According to GGA-PBEsol, Ag substituting for Ge in Mn3Ge [P63/mmc] (16.7% Ag) has a DOS within ~0.4 eV of E_F of 1.281 states/eV per atom, a spin polarization near the Fermi level of 43.58 %, a net spin magnetic moment per cell of 22.04 μ_B and a largest local spin magnetic moment μ_spin of 1.436 μ_B.
According to r2SCAN meta-GGA, TiMnCoGe [F-43m] has an average volume per atom of 12.0 Å3/atom.
At the r2SCAN meta-GGA level, neutral Nb on the Ti site (NbTi) (site 2 of 3) in NbTi5C6 [P2/m, no. 10] (24 atoms per supercell) shows a mean radial shift ⟨Δr⟩ of the defect's first neighbours (negative if inward) of 0.019 Å and a largest displacement of a host atom of 0.022 Å.
According to r2SCAN+rVV10, In incorporated on the Si sublattice (InSi) in wurtz-stannite MgCu2SiSe4 (on 1 of 4 sublattice sites) has a ΔE_sub of 0.07 eV.